With r2SCAN meta-GGA, we obtain for Ta₂FeNi (space group Amm2) a real dielectric function ε_1(633 nm) of 6.1 and an ε_2 at 633 nm of 27.

Calculations on CuSi₂P₃ (space group Cc) with r2SCAN meta-GGA yield an energy offset between the first and second valence bands of 0.20 eV.

Calculations on LuY₃O₆ (space group C2) with r2SCAN meta-GGA yield a Bader partial charge averaged over Lu sites of 2.18 e, a Bader partial charge averaged over Y sites of 2.21 e and a Bader partial charge averaged over O sites of -1.47 e.

With r2SCAN+U+rVV10, we obtain for MgInTiCl₆ (space group Cc) a Cl 3p-band center vs. VBM (occupied states) of -3.23 eV.

Calculations on Zr₂Co₂Zn (space group P4/mbm) with r2SCAN meta-GGA yield a largest sphere-integrated spin magnetisation of 1.18 μB and an energy of the most stable non-altermagnetic spin configuration with respect to the most stable altermagnetic one of -1.2 meV per magnetic atom.

Calculations on Ag₂Ga₂Sn (space group C2/m) with r2SCAN meta-GGA yield an Im ε_inter at ħω = 3 eV of 13 and an Im ε_inter at ħω = 5 eV of 3.0.

Calculations on YZrPd4Al2 (space group P-6m2) with r2SCAN meta-GGA yield a real dielectric function ε_1(633 nm) of -0.13 and an ε_2 at 633 nm of 9.4.

Calculations on C₁₄H₁₈N₂S₆ (space group P-1) with r2SCAN+rVV10 yield a Bader partial charge averaged over C sites of 0.03 e, a Bader partial charge averaged over H sites of 0.02 e, a Bader partial charge averaged over N sites of -1.28 e and a Bader partial charge averaged over S sites of 0.29 e.

Calculations on In₄Sn₃O₁₂ (space group P-1) with r2SCAN+SOC yield a valence-band spin splitting of 0.00 meV, a spin-splitting parameter α of the valence band of 0.00 eV Å, a conduction-electron spin splitting of 0.00 meV and a spin-splitting coefficient α_CB of 0.00 eV Å.

Calculations on RaAl₂(CO₃)₂(OH)₄·3H₂O (space group P-1) with r2SCAN+rVV10 yield a ΔH_f of -1.79 eV/atom.

With r2SCAN meta-GGA, we obtain for TiFePd₄ (space group Cmmm) an elastic constant C11 of 224 GPa, an elastic constant C12 of 141 GPa, an elastic constant C13 of 153 GPa, an elastic constant C22 of 245 GPa, an elastic constant C23 of 136 GPa and an elastic constant C33 of 221 GPa.

With r2SCAN meta-GGA, we obtain for Y₂MgRu (space group P4/mmm) a dip position in the reflection spectrum of 700 nm and a R at the reflectance dip of 51 %.

With r2SCAN meta-GGA, we obtain for Sc2TiPt2In3 (space group Amm2) a principal component of the electric field gradient at the scandium site of 3.79 ×10²¹ V/m², a quadrupole asymmetry parameter for scandium of 0.50, an abs(C_Q) for Sc of 20.1 MHz, a highest pure quadrupole resonance frequency of scandium of 4.21 MHz, a principal component of the electric field gradient at the titanium site of 3.08 ×10²¹ V/m² and a quadrupole asymmetry parameter for titanium of 0.32.

With HSE06 hybrid DFT, we obtain for Cs₂RbMnH₆ (space group I4/mmm) a calculated smallest direct gap of 0.89 eV.

With r2SCAN+rVV10, we obtain for C₁₃H₁₅ClO (space group P-1) an energy offset between the first and second valence bands of 0.00 eV.

Calculations on Mg₂Rh₃Al (space group Cmmm) with r2SCAN meta-GGA yield a Rh 4d projected DOS at the Fermi level (states/eV per Rh atom) of 0.43 and an Al 3p projected DOS at the Fermi level (states/eV per Al atom) of 0.29.

Calculations on C₂₂H₃₀N₄O₁₂Zn₃ (space group P-1) with r2SCAN+rVV10 yield an electron density-of-states effective mass of 14 m_0, an effective conduction band density of states (300 K) of 1.4e+21 cm⁻³, an E_CB2 − E_CB1 of 1.99 eV, an effective hole mass of 8.6 m_0, a valence-band density-of-states effective mass of 9.6 m_0 and an effective valence band density of states (300 K) of 7.5e+20 cm⁻³.

Calculations on Au₂Sn (space group I4/mmm) with r2SCAN meta-GGA yield a ΔH_f of -0.04 eV/atom.

Calculations on Rb₃PrBi₂Se₆ (space group C2/m) with HSE06 hybrid DFT (remark: 4f levels left out) yield a calculated bandgap of 2.58 eV.

Calculations on RbLiMnBr₄ (space group P2₁/m) with r2SCAN+U+rVV10 yield an E above hull of 65 meV per atom and a ρ_calc of 3.65 g/cm^3.

Calculations on BaCuSnSb (space group Cmcm) with r2SCAN+rVV10 yield a bare plasma frequency ω_pl of 3.90 eV, an RMS Fermi velocity of 6.81 ×10⁵ m/s, a figure of merit ρ_0λ of 24.2 ×10⁻¹⁶ Ω m², a lowest plasma frequency ω_p of 1.85 eV, an ω_p,max of 4.68 eV and a product of resistivity and electron mean free path along the most favourable axis of 16.5 ×10⁻¹⁶ Ω m².

With r2SCAN+rVV10 shifted to the HSE06 gap, we obtain for SrAs₂O₄ (space group C2/m) a long-wavelength refractive index of 1.89, an optical dielectric constant of 3.57, an index of refraction at 589 nm of 1.94, a birefringence Δn at long wavelengths of 0.230, a 589 nm birefringence of 0.264 and a V_d of 27.

Calculations on EuGdAuTe3 (space group P21/m) with r2SCAN+rVV10 yield an abs(C_Q) for Gd of 90.4 MHz and a highest pure quadrupole resonance frequency of gadolinium of 52.0 MHz.

Calculations on Ca₃PtGa₃Ge₂ (space group P-62m) with r2SCAN meta-GGA yield a ⟨ε_2^inter⟩ (800–2500 nm) of 17.